Simulation summary

crystal; space group; functional; calculated band gap [eV]
hexagonal NaPO3NH3; P63; GW (G0W0@r2SCAN); 8.79